Simulation summary

Within HSE06, Gd3 O1 Zn1 (R3̄m) (constrained to the MgGd₃O lattice) is found to have a net moment of 0.0 μB/atom.
Within BLYP, B2 Ca1 Se6 Y1 (R3̄) is found to have an energy of formation of -1.0 eV/atom.
LaPtAlGe (Cmcm) was studied in r2SCAN, where its density of states within about 0.2 eV of the Fermi level equals 0.580 states/eV per atom.
Within PBEsol, Al7 Co5 (Amm2) is found to have a net moment of 0.1 μB/atom.
C₁₀H₆S₂ (P1̄) was studied in HSE06+D3, where its mean electron mass equals 1.54 m_e.
Within PBEsol, Cd3 S4 Sn1 (Pm) (remark: doubtful) is found to have a mean electron mass of 0.37 m_e.
Within G0W0+BSE, K3AlF6 (I4/m) is found to have a binding energy of the lowest direct exciton of 1.773 eV and a refractive index at 589 nm with excitons of 1.380. Experiment gives K3AlF6 (I41/a) a refractive index of 1.377 (at 589 nm).
Within rev-vdW-DF2, tungsten(IV) selenide (P6̄m2) ((0001)-plane biaxial strain: -1.5%) is found to have an energy relative to the unstrained cell of 6.881 meV/atom and a mean in-plane stress, positive in tension of -3.467 GPa.
Ruddlesden-Popper dibarium stannate (3 GPa) was studied in r2SCAN, where its mean electron mass equals 0.40 m_e.
HgSc4As4Se (R3m) was studied in BLYP, where its calculated band gap equals 1.6 eV.
C₁₀H₁₂N₂O₈S₂ (P1̄) ((001)-plane biaxial strain: -1%) was studied in r²SCANh, where its calculated band gap equals 4.8 eV.
Within PBEsol, Al9 Nb4 Ni1 Ru2 (P4mm) is found to have a bulk modulus of 156 GPa.
Ga2 Mg3 Pd4 (P3̄m1) ((0001)-plane biaxial strain: -1.2%) was studied in r²SCAN+SOC, where its density of states within about 0.2 eV of the Fermi level equals 0.342 states/eV per atom and its mean in-plane stress, positive in tension equals -3.033 GPa.
Within optB88-vdW, hcp Fe (P63/mmc) (+1% uniaxial strain along [1-100]) is found to have a density of states within about 0.2 eV of the Fermi level of 1.284 states/eV per atom, a mean Fermi velocity of 3.493 10⁵ m/s, an energy relative to the unstrained cell of 1.467 meV/atom and a uniaxial stress, positive in tension of 4.521 GPa.
Al4 Cu3 Rh1 Ta4 (Amm2) (10 GPa) was studied in r2SCAN, where its volume equals 14 Å³/atom.
Within r2SCAN, C1 O2 Sn6 (P3̄1m) is found to have a density of 6.894 g/cm³, a mean distance to the nearest neighbour of 2.446 Å, a lattice constant a of 6.457 Å, a lattice constant c of 5.045 Å and a mean distance from the Sn site to its 3 nearest neighbours of 2.491 Å.